DFT results

RbKSiO3 [C2/m] by DFT-r2SCAN → bulk modulus B 40 GPa
CrSi2-type TaGe$_{2}$ by DFT-r2SCAN → bulk modulus B 164 GPa
BaZn$_{2}$O$_{3}$ [Cmc2$_{1}$] by DFT-r2SCAN → bulk modulus B 102 GPa
BaMgCrF$_{7}$ [P2$_{1}$/c] by r2SCAN+U → bulk modulus B 64 GPa
AgAl$_{4}$ [R$\bar{3}$m] by DFT-r2SCAN → bulk modulus B 98 GPa
Mn5Ga2Si [I4/mmm] by DFT-r2SCAN → bulk modulus B 127 GPa
Y$_{4}$GaS$_{2}$ [Cmcm] by DFT-r2SCAN → bulk modulus B 78 GPa
In3CrO6 [Ia-3] by DFT-r2SCAN → bulk modulus B 180 GPa
Mn$_{2}$Pd$_{5}$Sn [Pbam] by DFT-r2SCAN → bulk modulus B 150 GPa
Sb$_{2}$TeBr [R$\bar{3}$m] by r2SCAN+rVV10 → bulk modulus B 24 GPa
K2LiInF6 [Fm-3m] by DFT-r2SCAN → bulk modulus B 51 GPa
BaNiZn2 [Cmcm] by DFT-r2SCAN → bulk modulus B 50 GPa